Simulation summary

r2SCAN + spin-orbit coupling predicts that Ga2CuNi9 (space group P4/mmm, no. 123) has a magneto-crystalline anisotropy energy density K_MCA of -0.040 MJ/m³, an anisotropy energy E_ani of -0.0036 meV per magnetic atom and a spin magnetization of 0.36 T.
r2SCAN + spin-orbit coupling predicts that ZnCrSiO5 (space group P-1) has a magneto-crystalline anisotropy energy density K_MCA of 0.057 MJ/m³, an anisotropy energy E_ani of 0.030 meV per magnetic atom and a spin magnetization of 0.27 T.